Calculations on the band of the bend of CH bonded to two C and Pt (the 4th highest in wavenumber of 5 such; 3 modes per cell) at the reacting site after the step Pt(MeCp)Me3 → C9H15Pt* + H* (Pt(MeCp)Me3 dissociates at a C-H bond of the ring's methyl) on Ru(0001), with a quarter layer of O in hcp hollows (2×2) (cell area 1.0 nm²) with r2SCAN+rVV10 (remark: such values missed their lab check in r2SCAN+rVV10; the product may have lower forms) yield a harmonic freq. (intensity-weighted avg.) of 910 cm^-1 and a harmonic frequency of the deuterated isotopologue (D replacing H) of 717 cm^-1.

Calculations on the gas-phase ligand exchange MoO2I2 + Al(C2H5)3 → MoO2(C2H5)I + Al(C2H5)2I with ωB97M-V//ωB97X-D3(BJ) (remark: not checked against measurements) yield a ΔH of reaction at 298 K of -56.0 kJ/mol, a reaction Gibbs energy ΔrG at 100 °C and 1 bar of -60.5 kJ/mol, a reaction Gibbs energy ΔrG at 200 °C and 1 bar of -62.0 kJ/mol, a reaction Gibbs energy ΔrG at 300 °C and 1 bar of -63.5 kJ/mol and a reaction Gibbs energy ΔrG at 400 °C and 1 bar of -65.0 kJ/mol.